DFT results

compound; space group; theory; calculated direct gap Eg,dir [eV]
MgZn3S2Te2; R3m; HSE06; 1.421
tetragonal Al3PAs2; I-4m2, no. 119; HSEsol; 2.442
trigonal HfZrSnS6; P312, no. 149; r2SCAN+D3(BJ); 1.166
B2PSb; P-4m2; B3PW91; 1.781